Calculated properties

Compound & System & Method & Zero-point correction to the activation barrier [eV] \\
\hline
otherwise uncovered silicon (001) surface with 2×1 periodicity & reaction SiCl2* → SiCl* + Cl* (decomposition of an adsorbed fragment; the group's Cl moves to a surface Si atom that is two bonds from its site) bridging the two atoms of one dimer (Si and Si), 2.36 nm² cell & r2SCAN+rVV10 & -0.02 \\